Calculated properties

r²SCAN+rVV10//rev-vdW-DF2 gives CH3CH2CH3 adsorbed on Mo(111) (remark: the same calculation in rev-vdW-DF2 missed its lab check on binding energies) an adsorption Gibbs free energy ΔG_ads(T, p) at T = 200 °C and p = 10 Pa, harmonic approximation of 0.58 eV, an adsorption Gibbs free energy ΔG_ads(T, p) at T = 300 °C and p = 10 Pa, harmonic approximation of 0.80 eV and an adsorption Gibbs free energy ΔG_ads(T, p) at T = 400 °C and p = 10 Pa, harmonic approximation of 1.02 eV. optB88-vdW//rev-vdW-DF2 gives SiF2 surface species on an MoSi2(112) slab (tetragonal, Si-terminated) (remark: the same calculation in rev-vdW-DF2 missed its lab check on binding energies) an adsorption Gibbs free energy ΔG_ads(T, p) at T = 200 °C and p = 10 Pa, harmonic approximation of -0.45 eV, an adsorption Gibbs free energy ΔG_ads(T, p) at T = 300 °C and p = 10 Pa, harmonic approximation of -0.19 eV and an adsorption Gibbs free energy ΔG_ads(T, p) at T = 400 °C and p = 10 Pa, harmonic approximation of 0.06 eV. RPBE//rev-vdW-DF2 predicts that Cu(acac)2 adsorbed on Al-terminated θ-CuAl2(001) (acac: acetylacetonate) (remark: the same calculation in rev-vdW-DF2 missed its lab check on binding energies; a bond is so stretched that an adsorbate may be little more than its pieces) has an adsorption Gibbs free energy ΔG_ads(T, p) at T = 200 °C and p = 10 Pa, harmonic approximation of -0.57 eV, an adsorption Gibbs free energy ΔG_ads(T, p) at T = 300 °C and p = 10 Pa, harmonic approximation of -0.25 eV and an adsorption Gibbs free energy ΔG_ads(T, p) at T = 400 °C and p = 10 Pa, harmonic approximation of 0.07 eV. RPBE//rev-vdW-DF2 predicts that CH3OH adsorbed on Si-terminated IrSi(011) (axes b < a < c) (remark: the same calculation in rev-vdW-DF2 missed its lab check on binding energies) has an adsorption Gibbs free energy ΔG_ads(T, p) at T = 200 °C and p = 10 Pa, harmonic approximation of 0.83 eV, an adsorption Gibbs free energy ΔG_ads(T, p) at T = 300 °C and p = 10 Pa, harmonic approximation of 1.07 eV and an adsorption Gibbs free energy ΔG_ads(T, p) at T = 400 °C and p = 10 Pa, harmonic approximation of 1.31 eV.